DFT results

bare monoclinic HfO2(-111), Si atom (bonded to O and 3 C) of intact adsorbed SiMe3(OMe), coverage 0.76 per nm² by r2SCAN ΔSCF on r2SCAN+rVV10 geometries (remark: not checked against measurements) → core-level Si 2p3/2 binding-energy shift (relative to Si bonded to O and 3 C in gaseous SiMe3(OMe)) 0.49 eV, initial-state part of the Si 2p3/2 shift (relative to Si bonded to O and 3 C in gaseous SiMe3(OMe)) 1.51 eV, final-state (screening) part of the Si 2p3/2 shift (relative to Si bonded to O and 3 C in gaseous SiMe3(OMe)) -1.02 eV
fluorinated wurtzite ZnO(10-10) slab, 11.9 F per nm², Si atom (in ClH2Si; bonded to 2 H and Cl, and to F of the surface) of reacted SiH2Cl2 (split into ClFH2Si (with F from the slab, with no bond to the surface) and Cl (on Zn)), areal coverage of 0.75 per square nanometer by HSE06 ΔSCF on r2SCAN+rVV10 geometries (remark: not checked against measurements; the surface is metastable, as it has a lower form; other products may be lower) → core-level Si 2p3/2 binding-energy shift (relative to Si bonded to 2 H and 2 Cl in gaseous SiH2Cl2) 0.16 eV